Task: estimate the rVV10 result for ordered Sb2S1.5Se0.5Te [R3m, rhombohedral] (under +1.8% shear between [11-20] and [1-100]).
Answer: calculated direct band gap 0.308 eV